Calculated properties

V5FeRu2 [Cmmm] was studied in HSE06, where its volume equals 13 Å^3/atom.
Within r²SCAN, Fe3Ni5 [P2/m] is found to have a volume of 11 Å^3/atom.
Within HSEsol, NbW [Fd-3m] (remark: doubtful: it includes the strain energy of another functional's geometry) is found to have a relative energy vs. the Cmmm polymorph of -19.70 meV atom⁻¹.
Within MACE-MPA-0 (machine-learned potential), AgAuIr2Sn8 [I4/mmm] (remark: without LO-TO splitting) is found to have a maximum zone-center phonon frequency (no LO-TO splitting) of 144 cm-1.